DFT results

## YFeSn2 (P-1)
r²SCAN results
G: 21.4 GPa
E-modulus: 57.7 GPa
Poisson's ratio: 0.35
mass density: 6.78 g/cm3
bulk modulus (K): 58.8 GPa
universal elastic anisotropy index: 3.0

## Ge2Ir2La4Sn3 (C2/m)
r²SCAN results
elastic constant C46: 10.2 GPa